First-principles data

| compound | space group | functional | remark | volume [Å³ per atom] |
|---|---|---|---|---|
| Br3 Cl1 Hg1 K2 | Cm | LDA | doubtful: it relaxed to a cell whose proportions differ from the given one's by over 8% | 29.5 |
| TiSi | Cmcm | PET-OMAD-S (machine-learned potential) | - | 14.5 |